formula & space group & system & theory & remark & heat of formation [eV/atom] & expt. \\
\hline
CdGeZn₂O₄ & P2/m, #10 & - & SCAN & doubtful: it includes the strain energy of another functional's geometry & -1.19 & - \\
MoMnFeGa & F4̄3m, #216 & - & GGA-PBEsol & - & -0.14 & - \\
Mg₂ZrRh₄Ge & P4/mmm, #123 & - & MACE-MPA-0 (machine-learned potential) & - & -0.74 & - \\
CuSbSn & R-3m & - & GGA-PBEsol & - & 0.05 & - \\
Pb₂Hg₂SeTe₃ & R3̄m, #166 & - & r²SCAN & - & -0.25 & - \\
YCoGe₂ & Cmcm, #63 & - & r²SCAN & - & -0.63 & - \\
ZnIn₈ & I4/mmm, #139 & - & MS-B86bl & doubtful: it includes the strain energy of another functional's geometry & 0.05 & - \\
Sc₃Ir₂Cd₃ & P6̄2m, #189 & - & HSE & - & -0.67 & - \\
Mg2V3O8 & C2/m & - & GGA-PBEsol & - & -2.57 & - \\
Y₂VCo₂ & Immm, #71 & - & GGA-PBEsol & - & -0.16 & - \\
CuS & P6₃/mmc, #194 & - & WC & doubtful: it includes the strain energy of another functional's geometry & -0.11 & CuS (covellite, P63/mmc): formation enthalpy = -53.1 kJ/mol (298.15 K) \\
PdGe & P6₃/mmc, #194 & - & AM05 & doubtful: it includes the strain energy of another functional's geometry & -0.38 & - \\
ZnIr₂Ge & Fm3̄m, #225 & - & rSCAN & doubtful: it includes the strain energy of another functional's geometry & -0.20 & - \\
ordered W₀.₅Mo₀.₅O₂ & Amm2, #38 & - & r²SCAN & doubtful: it includes the strain energy of another functional's geometry & -2.06 & - \\
Ti₃In & P4/mmm, #123 & - & GGA-PBEsol & - & -0.12 & - \\
SrAg2Hg6 & Immm & - & HSE & - & -0.13 & - \\
Hf3NbCN3 & Amm2 & - & HSE & - & -1.47 & - \\
Ba4CdO5 & I4/m & - & SCAN+rVV10 & - & -2.51 & - \\
Cs₂Tl₃I₂Br₃ & C2/m, #12 & - & r²SCAN & - & -1.38 & - \\
MgHg₃STe₃ & Pmm2, #25 & - & PET-OMAD-S (machine-learned potential) & - & -0.36 & - \\
Ag8Al3Ga3 & Pm & Pm order with 67% unlike pairs & r²SCAN & - & 0.01 & - \\
YIn2AlSb4 & I4/mmm & - & SCAN+rVV10 & doubtful: it includes the strain energy of another functional's geometry & -0.23 & - \\
Pd₂Al & C2/m, #12 & - & BEEF-vdW & - & -0.73 & - \\
SrGa₂ & P6/mmm, #191 & - & DFT-LDA & - & -0.53 & - \\